[LAK with a full core hole on r2SCAN geometries] a-InGaZnO4 (cooling rate 3 K/ps), O atom (neighbours Ga at 1.81 Å (which has 4 O), Ga at 1.85 Å (4 O), Zn at 1.95 Å (4 O)), quenched structure 4, no defects, broadening of 1 eV, energy axis shifted so the ZnO peak matches experiment (remark: not checked against measurements; a learned potential made the glass): O K-edge absorption intensity at the top of peak 1 of 3 (as a cross section) = 0.67 Mb, O K-edge absorption cross section at the 2nd of 3 peaks = 1.18 Mb, O K-edge absorption cross section at the 3rd of 3 peaks = 0.50 Mb